Within HSE06 on r2SCAN geometries, an O atom (bonded to 1 Ga and 2 Zn; 2.81 Å from the defect) at interstitial H (charge -1; as H on metal; nearest metals Zn at 1.6 Å, Ga at 1.8 Å, Zn at 2.9 Å, Ga at 3.0 Å and Ga at 3.3 Å) in a-In–Ga–Zn–O with cation ratio In:Ga:Zn = 1:1:2 (remark: such values missed their lab check; a learned potential made the glass; usually not the lowest form at this charge; includes a lasting rearrangement of the glass) is found to have a quadrupole coupling C_Q of ¹⁷O of 4.42 MHz.
Within HISS, V_O near the SiO2/Al0.25Ga0.75N interface on the polar faces of Al0.25Ga0.75N (3.0 Å into the amorphous SiO2 from interface 1, the metal face, (0001), of Al0.25Ga0.75N against SiO2, total charge 0, reaction: Si-Si + H2 → Si-H + H-Si) (remark: one path at one site in one model; an end point may not be fully relaxed; not checked against measurements) is found to have an energy of the initial state relative to the neutral site alone and H2 in the gas of 0.81 eV, an energy of the transition state relative to the neutral site alone and H2 in the gas of 1.45 eV and an energy of the final state relative to the neutral site alone and H2 in the gas of -0.73 eV.